DFT results

Task: estimate the DFT-HSE06 result for tetragonal ScZrTaO$_{6}$ (P4$_{2}$nm, no. 102).
Answer: a-axis length 4.792 angstrom, c-axis length 9.501 angstrom, mass per unit volume 6.290 g/cc, mean NN distance 2.011 angstrom and minimum interatomic distance 1.981 angstrom

Q: What does DFT-HSE06 give for a (100) surface slab of Ta$_{4}$Ga$_{2}$C (slab thickness of about 7 Å, indexed in the ordered cell, Ta atoms nearest the surface replaced with Zr)?
A: The calculated band gap E$_{g}$ is 0.00 eV.

Task: estimate the HSE12s result for a (100) slab of orthorhombic Y$_{2}$Ni$_{2}$Ga (Immm, no. 71) (8.3 Å slab).
Answer: calculated band gap E$_{g}$ 0.00 eV

Q: What does DFT (LDA) give for a neutral S interstitial in MgCd2S2Se (Cm) (36-atom cell)?
A: The calculated maximum gap around the Fermi energy is 0.832 eV and the calculated energy gap between occupied and unoccupied states is 0.832 eV.

Task: estimate the DFT-HSE06 result for a neutral Ba vacancy in BaAgSi (Immm) (24-atom cell, from the pure elements) (remark: doubtful: it includes the strain energy of another functional's geometry).
Answer: energy of formation 2.94 eV

Task: estimate the SCAN+rVV10 result for a (10$\bar{1}$0) slab of hexagonal Mg$_{3}$Ir$_{2}$RhIn$_{3}$ (P$\bar{6}$2m, no. 189) (13.2 Å slab).
Answer: near-Fermi-level density of states (DOS, window half-width ≈ 0.2 eV) 0.422 states/eV per atom

Q: What does DFT-PBEsol give for monoclinic Mg$_{6}$ZnHg$_{3}$S$_{2}$Te$_{8}$ (Cm, no. 8)?
A: The average volume per atom is 31.1 Å³ per atom.

Q: What does GAM give for a (110) slab of tetragonal AgCu$_{2}$Al (P4mm, no. 99) (10.9 Å slab)?
A: The near-Fermi-level density of states (DOS, window half-width ≈ 0.2 eV) is 0.352 states/eV per atom.

Task: estimate the MACE-MPA-0 (machine-learned potential) result for orthorhombic Ta$_{4}$VPd (Amm2, no. 38).
Answer: average volume per atom 16.9 Å³ per atom

Q: What does DFT-HSE06 give for the (110) surface of CrAs2 (Cmc21) (8.8 Å film)?
A: The work function φ is 4.18 eV.

Task: estimate the DFT-PBEsol result for hexagonal Ti$_{2}$Cu$_{3}$Al (P6$_{3}$/mmc, no. 194).
Answer: near-Fermi-level density of states (DOS, window half-width ≈ 0.4 eV) 0.914 states/eV per atom, spin polarization P close to the Fermi level 20.49 %, G$_{VRH}$ 71.54 GPa, Young's modulus (Voigt–Reuss–Hill average) 184.0 GPa, C11 249.7 GPa and C12 94.53 GPa

Q: What does PET-OMat-S (machine-learned potential) give for a (100) slab of tetragonal ThCl$_{4}$ (I4$_{1}$/a, no. 88) (6.4 Å slab) (remark: doubtful: the cells may differ in a second way, such as a distortion that only some of them made, so their differences needn't come from the stated change)?
A: The surface energy γ is 0.03 J/m2.

Q: What does MS1 give for a (100) slab of tetragonal Hf$_{2}$CN (P4/nmm, no. 129) (9.7 Å slab)?
A: The work function φ is 3.09 eV.

Task: estimate the BEEF-vdW result for the (110) surface of Sc2SbTe (P4/mmm) (5.8 Å film) (remark: doubtful).
Answer: work function φ 3.97 eV

Task: estimate the PET-MAD-S 1.6 (machine-learned potential) result for BaPt4In6 (I-42m).
Answer: enthalpy of formation -0.66 eV atom⁻¹

Q: What does N12 give for a $\mathrm{O_{F}}$ center (3-fold site) in triclinic NiF$_{4}$ (P$\bar{1}$, no. 2) (substitution level 1/28)?
A: The net spin magnetisation per cell is 13 μ_B and the max. atomic spin moment m$_{s}$ is 1.622 μ_B.

Task: estimate the DFT-r2SCAN result for a neutral Cu interstitial in Sr2Au3CuGa4 (C222) (30-atom cell).
Answer: largest host-atom relaxation distance 0.421 angstrom

Q: What does r2SCAN+rVV10 give for NaAl11N12 (P1) (close pair)?
A: The calculated maximum gap around the Fermi energy is 2.895 eV and the calculated energy gap between occupied and unoccupied states is 0.000 eV.

Q: What does HSE06+D3(BJ) give for HfTi2Te4Se2 (C2/c) (remark: doubtful: it includes the strain energy of another functional's geometry)?
A: The ΔE$_{mix}$ vs. P$\bar{3}$1c HfTi$_{2}$Se$_{6}$ and P$\bar{3}$1c HfTi$_{2}$Te$_{6}$ is 11.34 meV/atom.

Q: What does DFT-r2SCAN give for hexagonal Zr$_{2}$Ta$_{3}$Ir (P6$_{3}$/mmc, no. 194)?
A: The a-axis length is 5.566 angstrom and the c-axis length is 8.644 angstrom.

Q: What does rVV10 give for a $\mathrm{P_{N}}$ center (next to 6 Sc) in cubic ZrSc$_{3}$N$_{4}$ (Pm$\bar{3}$m, no. 221) (substitution level 1/16) (remark: doubtful: it includes the strain energy of another functional's geometry)?
A: The substitution energy is 3.13 eV.

Task: estimate the DFT-r2SCAN result for a $\mathrm{V_{Cu}}^{×}$ center (site 2 of 3) in monoclinic CaAg$_{2}$Cu$_{9}$ (C2/m, no. 12) (36-site supercell).
Answer: near-Fermi-level density of states (DOS, window half-width ≈ 0.4 eV) 0.309 states/eV per atom

Task: estimate the DFT-r2SCAN result for a $\mathrm{Se_{Ag}}$ center (site 2 of 2) in orthorhombic Ag$_{3}$AsS$_{4}$ (Pmn2$_{1}$, no. 31) (substitution level 1/12).
Answer: a-axis length 7.948 angstrom, cell length b 6.943 angstrom, c-axis length 6.609 angstrom, mean dopant–neighbour distance over the 4 closest atoms 2.811 angstrom and change in average atomic volume 0.785 %

Q: What does DFT-r2SCAN give for a $\mathrm{V_{B}}^{×}$ center (8-fold site) in hexagonal ScRh$_{3}$B$_{4}$ (P6$_{3}$/m, no. 176) (32-atom supercell, referenced to the pure elements)?
A: The energy of formation is 2.03 eV.

Q: What does DFT-PBEsol give for LaYAgCu (P4mm)?
A: The enthalpy of formation is -0.21 eV atom⁻¹.

Task: estimate the MS-B86bl result for the (001) surface of CaPdAs2 (Cmcm) (4.6 Å film).
Answer: work function φ 4.08 eV

Q: What does vdW-DF3-opt2 give for the (100) surface of Sc3Ir2Cu (Cmmm) (9.1 Å film) (remark: doubtful: it includes the strain energy of another functional's geometry)?
A: The surface energy γ is 1.70 J/m2.

Q: What does vdW-DF3-opt2 give for a $\mathrm{V_{O}}^{×}$ center (3-fold site) in orthorhombic CaHfO$_{3}$ (Imma, no. 74) (30-site supercell)?
A: The calculated maximum gap around the Fermi energy is 2.768 eV and the calculated energy gap between occupied and unoccupied states is 0.662 eV.

Task: estimate the DFT-HSE06 result for the (111) surface of Hf2Ru6C (Fm-3m) (4.6 Å film).
Answer: work function φ 4.52 eV

Task: estimate the vdW-DF-C09 result for B substituting for Ge in Tl2GeSe3 (P-1) (1 in 6) (remark: doubtful: it includes the strain energy of another functional's geometry).
Answer: substitution energy 0.66 eV

Task: estimate the DFT-HSE06 result for a $\mathrm{Rh_{Pd}}^{×}$ center in delafossite RhPdO$_{2}$ (28-site supercell).
Answer: near-Fermi-level density of states (DOS, window half-width ≈ 0.4 eV) 0.091 states/eV per atom

Task: estimate the optB88-vdW result for a $\mathrm{H_{i}}^{×}$ center in monoclinic Sr$_{6}$AgIn (C2/m, no. 12) (32-site supercell).
Answer: near-Fermi-level density of states (DOS, window half-width ≈ 0.4 eV) 0.928 states/eV per atom